DFT (r2SCAN) run on tetragonal CaMg2In4 (I4/mmm) finished: Bader partial charge averaged over Ca sites = 1.37 e, Bader partial charge averaged over Mg sites = 1.43 e, Bader partial charge averaged over In sites = -1.06 e
GW (G₀W₀@r2SCAN) run on tetragonal Mg15ZnO16 (P4/mmm) finished: calculated bandgap = 7.4 eV
DFT (r2SCAN) run on cubic HfRhIrIn (F-43m) finished: unscreened plasma frequency = 4.51 eV, r.m.s. Fermi speed = 4.24 ×10⁵ m/s, bulk resistivity × electron mean free path = 11.6 ×10⁻¹⁶ Ω m², transport spin polarisation = 26 %
DFT (r2SCAN) run on tetragonal WPt8 (I4/mmm) finished: Bader partial charge averaged over W sites = 1.55 e, Bader partial charge averaged over Pt sites = -0.19 e
r2SCAN+U shifted to the HSE06 gap run on monoclinic Rb2UI4Cl2 (C2/m) finished: long-wavelength refractive index = 1.88, ε_∞ = 3.53, optical constant n at 589 nm = 1.95, double refraction at long wavelengths = 0.099, refractive-index anisotropy at 589 nm = 0.135, threshold energy for direct absorption of 1 per micrometer = 2.73 eV
DFT (r2SCAN) run on BaCuIn2Ge (I4mm) finished: Fermi-level DOS projected onto Ba 5d orbitals (per eV per Ba atom) = 0.30, Fermi-level DOS projected onto Cu 3d orbitals (per eV per Cu atom) = 0.082, Fermi-level DOS projected onto In 5s orbitals (per eV per In atom) = 0.078, Fermi-level DOS projected onto In 5p orbitals (per eV per In atom) = 0.24, Fermi-level DOS projected onto Ge 4s orbitals (per eV per Ge atom) = 0.009, Fermi-level DOS projected onto Ge 4p orbitals (per eV per Ge atom) = 0.31
r2SCAN+rVV10 run on monoclinic Rb5ClF4 (C2/m) finished: Bader partial charge averaged over Rb sites = 0.87 e, Bader partial charge averaged over Cl sites = -0.83 e, Bader partial charge averaged over F sites = -0.88 e
DFT (r2SCAN) run on Ba2AuGeSi2 (Fmmm) finished: density of states at the Fermi level with spin-orbit coupling = 0.16 per eV per atom